First-principles data

According to LDA+U, ZnMgNaBO₃Br₂ (R3) has a computed band gap of 3.91 eV.

At the HSE06 hybrid DFT level, Al2BSb3 (I-4m2) shows a volume of 25.3 Å³ per atom.

According to MACE-MPA-0 (machine-learned potential), Pt₄TaHf (Cmmm) has a highest zone-centre vibration of the computed cell of 155.7 cm⁻¹.

At the DFT (PBEsol) level, CdNiCo₂N (P4/mmm) shows a lowest optical phonon at the zone centre (negative if imaginary) of 147.2 cm⁻¹.

At the r2SCAN meta-GGA level, ordered ZrMoAl₀.₇₅Ga₀.₂₅ (Amm2) (under biaxial strain of +2.4% in the (001) plane) shows a density of states within about 0.4 eV of the Fermi level of 0.522 states/eV per atom and a mean in-plane stress, positive in tension of 6.808 GPa.

At the SCAN+rVV10 level, Hg2SSe (P3m1) shows a volume of 27.1 Å³ per atom.

At the r2SCAN meta-GGA level, MoZrN (P4/nmm) (P = 12 GPa) shows a volume of 12.9 Å³ per atom.

According to rVV10, TiSn3S6Te2 (P3m1) (-3% uniaxial strain along [11-20]) has a lowest optical phonon at the zone centre (negative if imaginary) of 14.80 cm⁻¹.

At the HSE06+D3(BJ) level, ordered MoSSe₀.₅Te₀.₅ (Cm) (under biaxial strain of -2% in the (100) plane) shows a computed smallest direct gap of 1.663 eV, an energy relative to the unstrained cell of 12.66 meV/atom and a mean in-plane stress, positive in tension of -5.657 GPa.

At the DFT (PBEsol) level, Ca₂LiNSe (P4/mmm) (remark: doubtful) shows a static permittivity of 21.9.

At the HSE06 hybrid DFT level, stannite Cu2ZnGeSe4 (I-42m) (+1% biaxial strain in the (001) plane) shows a computed band gap of 0.85 eV. Experiment gives unstrained Cu2ZnGeSe4 (phase not stated) a band gap of 1.63 eV (direct).

According to r2SCAN meta-GGA, ScCsS₂ (P6₃/mmc) (uniaxial strain ∥ [1-100]: -4.5%) has an energy relative to the unstrained cell of 13.24 meV/atom and a uniaxial stress, positive in tension of -3.626 GPa.

At the DFT (PBEsol) level, Ag₂Pt₃Ba (P6/mmm) shows an elastic constant C33 of 252.2 GPa, an elastic constant C44 of 49.04 GPa, a Poisson's ratio (Hill average) of 0.313, a longitudinal speed of sound in a polycrystal of 3.973 km/s, a transverse speed of sound in a polycrystal of 2.073 km/s and an elastic Debye temperature of 256.0 K.

According to r2SCAN meta-GGA, AuCs₄HCl₂ (P2/m) (uniaxial strain ∥ [010]: +1%) (remark: without LO-TO splitting) has a top optical phonon of 415 cm⁻¹.

At the HISS level, CoFe₇ (R-3m) shows a volume of 12.7 Å³ per atom.

According to PET-OMat-S (machine-learned potential), CuAu₂Mg₃ (Cmmm) (cell parameters taken from Mg₃Ir₂Cu) has a lowest optical phonon at the zone centre (negative if imaginary) of 55.56 cm⁻¹.